Simulation summary

With DFT-r2SCAN, we obtain for SrMgTiPt2 intermetallic [I-4m2] a mean Bader charge on strontium atoms of 1.39 e, a mean Bader charge on magnesium atoms of 1.54 e, a mean Bader charge on titanium atoms of 1.34 e and a mean Bader charge on platinum atoms of -2.13 e.
With DFT-r2SCAN, we obtain for the bismuth tantalum oxide Bi4Ta3O14 [C2/c] a mean Bader charge on bismuth atoms of 2.07 e, a mean Bader charge on tantalum atoms of 3.03 e and a mean Bader charge on oxygen atoms of -1.24 e.
Calculations on Ti6PdPt [Pm-3] with DFT-r2SCAN yield a mean Bader charge on titanium atoms of 0.85 e, a mean Bader charge on palladium atoms of -2.34 e and a mean Bader charge on platinum atoms of -2.79 e.
With DFT-r2SCAN, we obtain for CrGa2Al8 intermetallic [C2/m] a mean Bader charge on chromium atoms of -0.13 e, a mean Bader charge on gallium atoms of -0.79 e and a mean Bader charge on aluminum atoms of 0.21 e.
Calculations on pyrite-type MnTe2 with r2SCAN+rVV10 yield a mean Bader charge on manganese atoms of 0.98 e and a mean Bader charge on tellurium atoms of -0.49 e.
Calculations on the thallium calcium indium chloride TlCaInCl6 [P-31c] with r2SCAN+rVV10 yield a mean Bader charge on thallium atoms of 0.80 e, a mean Bader charge on calcium atoms of 1.60 e, a mean Bader charge on indium atoms of 1.75 e and a mean Bader charge on chlorine atoms of -0.69 e.
With DFT-r2SCAN, we obtain for Rh2Ir2Cu intermetallic [P-3m1] a mean Bader charge on rhodium atoms of -0.06 e, a mean Bader charge on iridium atoms of -0.03 e and a mean Bader charge on copper atoms of 0.17 e.
With DFT-r2SCAN, we obtain for LaIrCuGa2 [P4/nmm] a mean Bader charge on lanthanum atoms of 1.59 e, a mean Bader charge on iridium atoms of -1.04 e, a mean Bader charge on copper atoms of -0.62 e and a mean Bader charge on gallium atoms of 0.04 e.
With DFT-r2SCAN, we obtain for NpSiH [Cmcm] a mean Bader charge on neptunium atoms of 1.46 e, a mean Bader charge on silicon atoms of -0.86 e and a mean Bader charge on hydrogen atoms of -0.61 e.
With DFT-r2SCAN, we obtain for V2Ni8Pd intermetallic [P-1] a mean Bader charge on vanadium atoms of 1.13 e, a mean Bader charge on nickel atoms of -0.22 e and a mean Bader charge on palladium atoms of -0.50 e.
With DFT-r2SCAN, we obtain for L10 PtZn [P4/mmm] a mean Bader charge on platinum atoms of -0.68 e and a mean Bader charge on zinc atoms of 0.68 e.
Calculations on YZnAl [P-6m2] with DFT-r2SCAN yield a mean Bader charge on yttrium atoms of 1.55 e, a mean Bader charge on zinc atoms of -1.54 e and a mean Bader charge on aluminum atoms of -0.01 e.
Calculations on SrNiSn3 intermetallic [I4mm] with DFT-r2SCAN yield a mean Bader charge on strontium atoms of 1.38 e, a mean Bader charge on nickel atoms of -0.57 e and a mean Bader charge on tin atoms of -0.27 e.
With DFT-r2SCAN, we obtain for DyZn2 intermetallic [Imma] a mean Bader charge on dysprosium atoms of 1.50 e and a mean Bader charge on zinc atoms of -0.75 e.
With r2SCAN+rVV10, we obtain for Tl2AgICl6 [C2/m] a mean Bader charge on thallium atoms of 0.79 e, a mean Bader charge on silver atoms of 0.68 e, a mean Bader charge on iodine atoms of 1.03 e and a mean Bader charge on chlorine atoms of -0.55 e.
With DFT-r2SCAN, we obtain for NASICON-type CuTi2(PO4)3 a mean Bader charge on copper atoms of 0.91 e, a mean Bader charge on titanium atoms of 2.45 e, a mean Bader charge on phosphorus atoms of 3.91 e and a mean Bader charge on oxygen atoms of -1.46 e.
With DFT-r2SCAN, we obtain for Hf6InN [R-3] a mean Bader charge on hafnium atoms of 0.56 e, a mean Bader charge on indium atoms of -1.26 e and a mean Bader charge on nitrogen atoms of -2.08 e.
With r2SCAN+U, we obtain for the yttrium americium titanium oxide YAm3Ti4O12 [P1] a mean Bader charge on yttrium atoms of 2.24 e, a mean Bader charge on americium atoms of 1.77 e, a mean Bader charge on titanium atoms of 2.19 e and a mean Bader charge on oxygen atoms of -1.36 e.
With DFT-r2SCAN, we obtain for the cesium protactinium uranium oxide Cs4Pa3UO12 [Im-3m] a mean Bader charge on cesium atoms of 0.82 e, a mean Bader charge on protactinium atoms of 2.95 e, a mean Bader charge on uranium atoms of 2.80 e and a mean Bader charge on oxygen atoms of -1.25 e.
With r2SCAN+rVV10, we obtain for the silver gallium selenide AgGa4Se7 [Pmn21] a mean Bader charge on silver atoms of 0.32 e, a mean Bader charge on gallium atoms of 1.06 e and a mean Bader charge on selenium atoms of -0.65 e.
With r2SCAN+U, we obtain for Ba2Cu(OH)6 [P21/c] a mean Bader charge on barium atoms of 1.64 e, a mean Bader charge on copper atoms of 1.18 e, a mean Bader charge on oxygen atoms of -1.30 e and a mean Bader charge on hydrogen atoms of 0.56 e.
With DFT-r2SCAN, we obtain for TiNb4V intermetallic [P-1] a mean Bader charge on titanium atoms of 0.83 e, a mean Bader charge on niobium atoms of -0.23 e and a mean Bader charge on vanadium atoms of 0.10 e.
Calculations on TlFeC3O4N [P213] with DFT-r2SCAN yield a mean Bader charge on thallium atoms of 0.77 e, a mean Bader charge on iron atoms of 0.82 e, a mean Bader charge on carbon atoms of 0.89 e, a mean Bader charge on oxygen atoms of -1.04 e and a mean Bader charge on nitrogen atoms of -0.12 e.
With r2SCAN+rVV10, we obtain for Cs2CuPS4 [Fddd] a mean Bader charge on cesium atoms of 0.83 e, a mean Bader charge on copper atoms of 0.47 e, a mean Bader charge on phosphorus atoms of 1.52 e and a mean Bader charge on sulfur atoms of -0.91 e.